Relaxed structures from a DFT study of interstitial Ag at the Te core of the Frank partial of interstitial type in CdTe (F-43m)

They can include metastable forms and reference structures, such as a clean host or a free molecule. Learned potentials proposed many of the starting structures, and made any amorphous part.

The host after the guest has left (312 Cd and 312 Te atoms), relaxed in r2SCAN:
624
Lattice="24.1519 -24.6526 0.0031 23.9229 24.6526 -0.1369 0 0 18.5481" pbc="T T T"
Te 22.648 -0.448 -0.052
Cd 41.617 2.287 -0.063
Te 33.556 3.325 -0.064
Cd 35.853 5.082 -0.064
Te 19.891 7.149 -0.057
Te 28.066 7.097 -0.08
Cd 22.615 8.019 -0.068
Cd 30.739 8.124 -0.101
Cd 38.485 9.33 -0.135
Te 22.686 10.869 -0.086
Te 30.78 11.003 -0.11
Cd 25.379 11.794 -0.098
Cd 17.413 12.182 -0.066
Cd 33.303 12.37 -0.122
Te 17.383 15.011 -0.093
Cd 28.076 15.624 -0.119
Te 28.061 18.461 -0.128
Cd 27.908 -18.422 -0.016
Te 27.931 -15.608 -0.023
Cd 30.641 -14.807 0.001
Cd 22.641 -14.654 -0.02
Te 14.68 -12.476 0.011
Te 30.644 -11.983 -0.024
Te 22.643 -11.82 -0.023
Cd 33.415 -11.384 -0.039
Cd 25.317 -10.854 -0.027
Te 9.518 -9.433 0.022
Te 33.365 -8.526 -0.034
Te 25.351 -8.013 -0.03
Cd 36.14 -7.967 -0.016
Cd 19.943 -7.15 -0.025
Cd 28.061 -7.126 -0.031
Cd 6.749 -5.126 0.015
Te 36.082 -5.087 0.026
Te 19.968 -4.289 -0.032
Te 28.116 -4.273 -0.029
Cd 30.858 -3.442 -0.024
Cd 22.65 -3.305 -0.035
Te 30.874 -0.551 0.007
Cd 17.081 0.379 -0.026
Cd 33.597 0.354 -0.011
Cd 25.369 0.461 -0.032
Te 25.339 3.314 -0.049
Te 17.061 3.358 0.01
Cd 28.059 4.238 -0.05
Cd 19.787 4.272 -0.033
Te 11.868 8.505 0.005
Cd 14.699 8.757 -0.012
Te 14.637 11.627 -0.039
Cd 12.016 -7.998 0.063
Te 12.129 -5.146 0.143
Cd 11.824 5.75 0.386
Cd 37.703 2.005 1.049
Te 7.86 1.577 1.946
Cd 40.477 -1.369 2.035
Te 43.095 -2.344 2.13
Te 10.779 -1.472 2.127
Te 40.227 -5.815 2.193
Cd 42.975 -5.151 2.182
Te 16.041 -4.674 2.204
Cd 7.886 -1.206 2.182
Te 40.29 1.413 2.232
Cd 5.184 2.427 2.2
Cd 45.496 2.399 2.171
Te 37.389 4.533 2.233
Cd 39.943 5.797 2.158
Te 23.993 7.09 2.249
Te 32.12 7.196 2.217
Cd 26.696 8.029 2.239
Cd 34.567 8.713 2.166
Te 26.747 10.881 2.221
Te 34.697 11.564 2.19
Cd 21.384 11.871 2.235
Cd 29.411 11.912 2.208
Te 21.413 14.708 2.212
Te 29.468 14.77 2.199
Cd 24.103 15.606 2.204
Cd 16.079 16.02 2.227
Cd 32.046 16.008 2.202
Te 24.101 18.438 2.183
Cd 26.751 19.422 2.193
Cd 24.109 23.239 2.167
Te 24.21 -23.243 2.338
Te 21.379 -19.436 2.308
Te 29.198 -19.415 2.287
Cd 24.004 -18.421 2.307
Te 16.003 -16.036 2.314
Te 31.939 -15.82 2.302
Te 23.966 -15.594 2.302
Cd 18.603 -14.876 2.301
Cd 26.63 -14.642 2.301
Te 34.691 -12.403 2.305
Te 18.651 -12.041 2.297
Te 26.642 -11.811 2.295
Cd 13.284 -11.692 2.33
Cd 29.353 -10.963 2.293
Cd 21.271 -10.918 2.293
Te 37.424 -9.071 2.298
Te 21.317 -8.07 2.29
Te 29.376 -8.123 2.29
Cd 15.964 -7.534 2.268
Cd 32.127 -7.382 2.28
Cd 23.992 -7.08 2.288
Te 8.211 -5.797 2.337
Te 32.151 -4.51 2.296
Te 24.038 -4.23 2.28
Cd 18.594 -3.371 2.3
Cd 26.75 -3.322 2.288
Te 2.826 -2.395 2.333
Te 34.908 -0.883 2.347
Cd 13.738 -0.502 2.275
Te 18.572 -0.484 2.274
Te 26.773 -0.467 2.287
Cd 29.498 0.433 2.322
Cd 21.271 0.49 2.267
Te 21.209 3.349 2.281
Te 29.459 3.3 2.27
Te 12.925 4.052 2.271
Cd 23.943 4.237 2.274
Cd 32.153 4.289 2.25
Cd 15.679 4.596 2.261
Cd 7.741 6.009 2.327
Te 15.869 7.513 2.283
Cd 18.613 8.228 2.264
Te 18.656 11.085 2.252
Cd 13.34 12.715 2.284
Te 13.417 -8.845 2.356
Cd 34.931 -3.826 2.36
Cd 10.556 9.417 2.364
Cd 10.716 -4.396 2.497
Te 11.44 0.645 3.895
Cd 37.07 0.032 4.02
Te 39.035 -2.051 4.363
Cd 9.006 2.221 4.406
Cd 38.906 -4.84 4.513
Cd 44.365 -1.414 4.457
Te 44.241 1.394 4.47
Te 41.37 5.097 4.486
Te 35.967 7.936 4.481
Cd 30.741 8.122 4.536
Cd 38.489 9.31 4.497
Te 30.778 10.999 4.527
Cd 25.392 11.811 4.54
Cd 33.304 12.353 4.51
Te 25.435 14.655 4.522
Te 17.366 14.986 4.545
Cd 20.109 15.698 4.529
Cd 28.096 15.654 4.517
Te 20.114 18.518 4.499
Te 28.102 18.496 4.505
Cd 22.794 19.411 4.499
Te 22.84 22.24 4.473
Cd 25.549 -22.243 4.615
Te 25.299 -19.418 4.614
Cd 20.061 -18.507 4.625
Cd 27.936 -18.45 4.618
Te 19.997 -15.693 4.622
Te 27.935 -15.63 4.612
Cd 30.641 -14.818 4.607
Cd 22.631 -14.647 4.616
Te 14.691 -12.497 4.632
Te 30.64 -11.993 4.608
Te 22.634 -11.814 4.616
Cd 33.397 -11.341 4.613
Cd 17.253 -11.218 4.614
Cd 25.309 -10.85 4.61
Te 33.36 -8.496 4.609
Te 17.345 -8.368 4.599
Te 25.348 -8.009 4.609
Cd 36.141 -7.964 4.622
Cd 19.942 -7.171 4.61
Cd 28.059 -7.121 4.607
Cd 6.779 -5.042 4.644
Te 19.993 -4.307 4.596
Te 28.114 -4.269 4.611
Cd 14.757 -4.047 4.614
Cd 30.857 -3.443 4.616
Cd 22.67 -3.3 4.601
Te 6.828 -2.205 4.589
Cd 4.127 -1.374 4.625
Te 30.873 -0.552 4.647
Te 22.672 -0.445 4.587
Cd 33.597 0.351 4.627
Cd 25.388 0.464 4.606
Cd 17.367 0.574 4.641
Te 4.055 1.447 4.596
Cd 41.592 2.295 4.57
Te 25.351 3.317 4.591
Te 33.554 3.323 4.574
Te 17.041 3.436 4.59
Cd 28.069 4.24 4.589
Cd 19.786 4.296 4.592
Te 9.13 5.017 4.559
Cd 35.852 5.075 4.573
Cd 11.996 5.359 4.593
Te 28.068 7.099 4.559
Te 19.908 7.167 4.581
Cd 22.631 8.03 4.57
Te 11.854 8.228 4.6
Cd 14.643 8.711 4.598
Te 22.7 10.881 4.552
Te 14.601 11.582 4.599
Cd 17.377 12.151 4.568
Te 9.512 -9.451 4.654
Cd 12.017 -8.048 4.67
Te 36.082 -5.083 4.663
Te 14.967 -1.158 4.666
Te 12.129 -5.191 4.772
Cd 37.697 2.004 5.698
Cd 12.614 -0.794 6.153
Cd 40.472 -1.37 6.679
Te 40.222 -5.823 6.83
Cd 42.971 -5.156 6.821
Te 43.088 -2.349 6.773
Cd 45.506 2.398 6.765
Cd 39.941 5.801 6.801
Cd 7.776 5.973 6.835
Cd 34.568 8.7 6.804
Te 34.693 11.55 6.827
Cd 29.405 11.899 6.846
Te 21.408 14.698 6.846
Te 29.454 14.754 6.838
Cd 24.098 15.601 6.838
Cd 32.029 15.978 6.835
Te 24.103 18.434 6.816
Cd 26.754 19.421 6.818
Cd 24.124 23.231 6.775
Te 24.22 -23.25 6.889
Te 21.38 -19.438 6.938
Cd 24.006 -18.424 6.923
Te 31.952 -15.851 6.894
Te 23.962 -15.596 6.93
Cd 18.598 -14.873 6.939
Cd 26.625 -14.642 6.92
Te 34.691 -12.434 6.909
Te 18.641 -12.037 6.94
Te 26.638 -11.812 6.926
Cd 13.29 -11.733 6.95
Cd 29.348 -10.963 6.919
Cd 21.263 -10.917 6.936
Te 37.418 -9.082 6.935
Te 21.311 -8.068 6.935
Te 29.373 -8.123 6.926
Cd 32.124 -7.382 6.934
Cd 23.987 -7.078 6.927
Te 32.149 -4.511 6.939
Te 24.035 -4.228 6.927
Cd 18.631 -3.38 6.915
Cd 26.748 -3.321 6.931
Te 2.844 -2.396 6.921
Cd 8.125 -1.291 6.9
Te 18.654 -0.495 6.939
Te 26.769 -0.466 6.936
Cd 21.333 0.495 6.927
Te 40.288 1.413 6.874
Cd 5.344 2.389 6.936
Te 29.457 3.298 6.912
Te 21.216 3.351 6.902
Te 12.889 3.921 6.858
Cd 23.947 4.241 6.907
Cd 32.152 4.284 6.89
Cd 15.636 4.533 6.906
Te 37.388 4.536 6.872
Te 5.08 5.203 6.915
Te 23.991 7.091 6.893
Te 32.118 7.19 6.855
Te 15.845 7.462 6.9
Cd 26.694 8.026 6.879
Cd 18.588 8.202 6.894
Cd 10.572 9.381 6.863
Te 26.741 10.876 6.861
Te 18.642 11.062 6.883
Cd 21.37 11.859 6.867
Cd 13.336 12.704 6.92
Cd 16.073 16.012 6.862
Te 15.997 -16.032 6.958
Te 13.429 -8.891 6.961
Cd 15.985 -7.604 6.96
Te 8.179 -5.845 6.963
Te 16.112 -4.752 6.965
Cd 34.93 -3.829 6.999
Te 34.904 -0.886 6.987
Cd 29.495 0.431 6.963
Te 8.037 1.521 6.967
Cd 10.702 -4.516 7.136
Te 10.7 -1.801 7.794
Cd 37.064 0.035 8.658
Te 14.606 -0.904 8.772
Cd 11.867 5.586 8.835
Te 39.024 -2.057 9.001
Cd 38.901 -4.847 9.149
Cd 44.384 -1.413 9.086
Te 44.267 1.396 9.083
Te 41.374 5.097 9.123
Te 35.966 7.934 9.123
Cd 38.483 9.318 9.143
Cd 33.3 12.337 9.15
Te 20.121 18.52 9.135
Te 28.071 18.47 9.141
Cd 22.802 19.416 9.132
Te 22.862 22.245 9.096
Cd 25.432 -22.229 9.207
Te 25.291 -19.405 9.239
Cd 27.934 -18.444 9.215
Te 27.936 -15.626 9.23
Cd 30.645 -14.823 9.185
Cd 22.631 -14.653 9.248
Te 30.642 -11.998 9.227
Cd 33.412 -11.393 9.241
Cd 25.306 -10.852 9.244
Te 33.361 -8.535 9.244
Te 25.344 -8.012 9.246
Cd 28.054 -7.124 9.244
Te 28.113 -4.272 9.25
Cd 14.66 -3.739 9.188
Te 6.725 -2.272 9.195
Cd 17.117 0.38 9.205
Te 3.913 1.42 9.168
Cd 41.617 2.295 9.196
Te 17.05 3.34 9.176
Te 25.338 3.314 9.233
Te 33.554 3.32 9.214
Cd 28.059 4.234 9.229
Cd 19.783 4.261 9.212
Cd 35.853 5.073 9.215
Te 9.075 5.185 9.222
Te 19.88 7.138 9.216
Te 28.064 7.092 9.199
Cd 22.604 8.014 9.208
Cd 30.738 8.112 9.175
Te 11.87 8.371 9.191
Cd 14.685 8.718 9.197
Te 22.679 10.865 9.189
Te 30.773 10.988 9.165
Te 14.62 11.588 9.234
Cd 25.374 11.794 9.178
Cd 17.393 12.159 9.198
Te 25.416 14.637 9.16
Te 17.372 14.991 9.181
Cd 28.076 15.632 9.157
Cd 20.116 15.7 9.164
Cd 20.064 -18.503 9.257
Te 19.994 -15.689 9.26
Te 14.675 -12.49 9.286
Te 22.633 -11.819 9.253
Cd 17.252 -11.247 9.275
Te 9.506 -9.474 9.286
Te 17.364 -8.399 9.285
Cd 12.06 -8.177 9.317
Cd 36.135 -7.974 9.258
Cd 19.944 -7.158 9.258
Cd 6.753 -5.087 9.278
Te 36.077 -5.093 9.301
Te 19.982 -4.296 9.257
Cd 30.855 -3.441 9.256
Cd 22.662 -3.308 9.251
Cd 4.059 -1.397 9.266
Te 30.873 -0.552 9.288
Te 22.667 -0.45 9.264
Cd 33.597 0.35 9.268
Cd 25.384 0.461 9.26
Te 12.245 -5.35 9.352
Cd 9.201 2.423 9.415
Cd 37.708 2.002 10.336
Te 11.816 1.977 10.973
Cd 13.476 -0.526 11.236
Cd 40.476 -1.37 11.304
Te 43.093 -2.348 11.397
Cd 45.487 2.397 11.403
Te 12.975 4.489 11.358
Cd 39.941 5.805 11.436
Cd 34.567 8.701 11.446
Cd 24.107 23.236 11.423
Te 24.199 -23.246 11.53
Te 29.189 -19.411 11.547
Te 31.926 -15.754 11.537
Cd 26.631 -14.644 11.547
Cd 29.353 -10.969 11.544
Te 40.223 -5.826 11.466
Cd 42.971 -5.156 11.454
Te 16.015 -4.647 11.521
Cd 7.995 -1.359 11.514
Te 7.663 1.426 11.514
Te 40.303 1.413 11.497
Cd 5.035 2.432 11.523
Te 21.177 3.335 11.548
Te 29.456 3.296 11.549
Cd 23.919 4.224 11.547
Cd 32.152 4.283 11.529
Cd 15.918 4.516 11.505
Te 37.391 4.533 11.512
Cd 7.708 6.106 11.515
Te 23.975 7.076 11.527
Te 32.118 7.189 11.494
Te 15.809 7.443 11.543
Cd 26.681 8.017 11.515
Cd 18.576 8.188 11.532
Te 26.735 10.868 11.495
Te 18.626 11.046 11.522
Te 34.694 11.55 11.47
Cd 21.358 11.847 11.508
Cd 29.401 11.895 11.482
Te 21.397 14.686 11.485
Te 29.458 14.751 11.471
Cd 24.087 15.593 11.477
Cd 16.072 16.009 11.498
Cd 32.036 15.984 11.467
Te 24.093 18.427 11.454
Cd 26.745 19.411 11.459
Te 21.38 -19.437 11.571
Cd 24.006 -18.421 11.558
Te 15.996 -16.028 11.6
Te 23.967 -15.595 11.563
Cd 18.6 -14.878 11.586
Te 34.7 -12.469 11.556
Te 18.645 -12.042 11.6
Te 26.642 -11.814 11.557
Cd 13.293 -11.733 11.623
Cd 21.266 -10.919 11.574
Te 37.418 -9.089 11.571
Te 21.311 -8.07 11.578
Te 29.376 -8.128 11.557
Cd 15.946 -7.505 11.565
Cd 32.128 -7.389 11.558
Cd 23.987 -7.084 11.569
Te 8.202 -5.836 11.586
Cd 10.784 -4.582 11.627
Te 32.151 -4.516 11.572
Te 24.035 -4.235 11.571
Cd 34.93 -3.828 11.635
Cd 18.577 -3.38 11.57
Cd 26.747 -3.328 11.571
Te 2.822 -2.405 11.583
Te 34.91 -0.885 11.626
Te 18.51 -0.496 11.552
Te 26.772 -0.473 11.579
Cd 29.496 0.429 11.604
Cd 21.218 0.474 11.555
Cd 10.573 9.331 11.556
Cd 13.337 12.698 11.553
Te 13.434 -8.891 11.661
Te 10.81 -1.733 11.705
Cd 37.07 0.031 13.304
Te 39.04 -2.051 13.637
Cd 44.363 -1.411 13.721
Te 44.255 1.399 13.724
Te 22.837 22.24 13.732
Cd 38.908 -4.84 13.785
Te 14.526 -0.955 13.796
Cd 41.605 2.295 13.833
Te 41.373 5.097 13.758
Te 28.061 7.09 13.832
Te 35.969 7.939 13.765
Cd 22.599 8.007 13.843
Cd 30.734 8.115 13.811
Cd 38.488 9.321 13.791
Te 22.679 10.859 13.825
Te 30.774 10.992 13.801
Cd 25.373 11.792 13.813
Cd 17.366 12.135 13.84
Cd 33.299 12.35 13.786
Te 25.418 14.635 13.794
Te 17.358 14.97 13.817
Cd 28.081 15.627 13.789
Cd 20.1 15.69 13.801
Te 20.111 18.512 13.771
Te 28.083 18.466 13.773
Cd 22.791 19.41 13.77
Cd 25.377 -22.232 13.871
Te 25.278 -19.405 13.882
Cd 20.065 -18.511 13.893
Cd 27.917 -18.433 13.873
Te 20.007 -15.697 13.896
Te 27.923 -15.615 13.873
Cd 30.619 -14.787 13.858
Cd 22.641 -14.651 13.885
Te 14.686 -12.484 13.947
Te 30.643 -11.968 13.87
Te 22.641 -11.818 13.889
Cd 33.418 -11.376 13.866
Cd 17.241 -11.186 13.906
Cd 25.317 -10.857 13.88
Te 9.508 -9.457 13.924
Te 33.366 -8.522 13.875
Te 17.32 -8.333 13.904
Te 25.353 -8.016 13.883
Cd 36.141 -7.967 13.893
Cd 19.928 -7.161 13.893
Cd 28.064 -7.132 13.88
Cd 6.773 -5.108 13.91
Te 36.084 -5.087 13.936
Te 19.961 -4.299 13.888
Te 28.117 -4.279 13.887
Cd 14.655 -3.802 13.852
Cd 30.858 -3.446 13.891
Cd 22.643 -3.309 13.883
Te 6.766 -2.286 13.873
Cd 4.095 -1.392 13.892
Te 30.875 -0.556 13.925
Te 22.633 -0.452 13.868
Cd 17.09 0.392 13.881
Cd 33.596 0.352 13.903
Cd 25.356 0.455 13.884
Te 3.856 1.422 13.86
Cd 8.801 2.309 13.885
Te 25.332 3.308 13.864
Te 33.557 3.323 13.851
Te 17.006 3.351 13.89
Cd 28.054 4.231 13.862
Cd 19.769 4.255 13.873
Te 8.898 5.124 13.861
Cd 35.856 5.077 13.854
Cd 11.697 5.335 13.877
Te 19.868 7.134 13.855
Te 11.829 8.213 13.867
Cd 14.625 8.687 13.868
Te 14.59 11.554 13.871
Cd 12.02 -8.062 13.959
Te 12.129 -5.219 14.023
Te 11.595 1.883 14.065
Cd 11.535 -0.973 14.284
Cd 37.713 1.999 14.982
Cd 40.481 -1.368 15.95
Te 43.1 -2.342 16.046
Cd 24.095 23.234 16.046
Te 40.227 -5.819 16.102
Cd 42.976 -5.15 16.093
Te 40.311 1.415 16.144
Cd 45.46 2.396 16.053
Te 37.395 4.534 16.149
Cd 39.949 5.798 16.077
Te 32.119 7.197 16.13
Cd 26.685 8.018 16.149
Cd 34.566 8.719 16.081
Te 26.737 10.869 16.131
Te 34.695 11.571 16.107
Cd 21.369 11.855 16.143
Cd 29.402 11.896 16.119
Te 21.402 14.693 16.119
Te 29.455 14.751 16.11
Cd 24.092 15.597 16.111
Cd 16.077 16.016 16.134
Cd 32.034 15.976 16.109
Te 24.096 18.431 16.089
Cd 26.752 19.405 16.089
Te 24.17 -23.249 16.197
Te 21.373 -19.438 16.213
Te 29.183 -19.386 16.208
Cd 23.996 -18.417 16.2
Te 16.008 -16.035 16.239
Te 31.919 -15.728 16.19
Te 23.968 -15.592 16.205
Cd 18.607 -14.872 16.211
Cd 26.633 -14.64 16.201
Te 34.702 -12.441 16.183
Te 18.651 -12.036 16.209
Te 26.646 -11.811 16.201
Cd 29.357 -10.969 16.2
Cd 21.272 -10.917 16.209
Te 37.423 -9.077 16.206
Te 21.314 -8.068 16.205
Te 29.38 -8.128 16.2
Cd 15.938 -7.473 16.226
Cd 32.132 -7.391 16.197
Cd 23.99 -7.083 16.199
Te 8.183 -5.844 16.243
Te 15.989 -4.616 16.22
Te 32.152 -4.518 16.209
Te 24.032 -4.232 16.197
Cd 18.565 -3.374 16.2
Cd 26.745 -3.326 16.202
Te 2.808 -2.411 16.188
Cd 8.034 -1.383 16.212
Te 18.532 -0.492 16.189
Te 26.763 -0.47 16.201
Cd 29.489 0.431 16.234
Cd 21.232 0.474 16.181
Te 7.593 1.409 16.196
Cd 4.999 2.464 16.203
Te 21.188 3.337 16.188
Te 29.455 3.298 16.182
Cd 23.926 4.227 16.181
Cd 32.15 4.289 16.163
Cd 7.706 6.135 16.199
Te 23.98 7.08 16.16
Te 15.824 7.481 16.196
Cd 18.593 8.207 16.178
Cd 10.562 9.363 16.159
Te 18.637 11.062 16.159
Cd 13.342 12.711 16.194
Cd 13.279 -11.672 16.252
Te 13.405 -8.823 16.292
Cd 10.684 -4.443 16.34
Cd 34.931 -3.832 16.271
Te 34.904 -0.889 16.259
Cd 15.881 4.55 16.26
Te 12.952 4.636 16.442
Te 10.734 -1.658 16.799
Te 11.963 2.078 16.969
Cd 37.067 0.03 17.927
Cd 9.285 2.502 18.122
Te 14.511 -0.773 18.243
Te 39.033 -2.052 18.272
Cd 38.906 -4.842 18.421
Cd 44.386 -1.411 18.367
Te 44.27 1.399 18.394
Te 41.379 5.089 18.399
Te 35.968 7.944 18.394
Te 25.416 14.637 18.431
Cd 20.127 15.713 18.439
Te 20.127 18.531 18.408
Cd 22.808 19.424 18.409
Te 22.866 22.252 18.385
Cd 25.35 -22.22 18.535
Te 25.27 -19.396 18.525
Cd 20.066 -18.506 18.537
Te 20.004 -15.692 18.531
Cd 17.253 -11.221 18.527
Te 17.354 -8.371 18.508
Cd 14.61 -3.613 18.51
Te 6.65 -2.313 18.497
Cd 3.998 -1.392 18.526
Te 3.817 1.419 18.517
Te 9.058 5.247 18.501
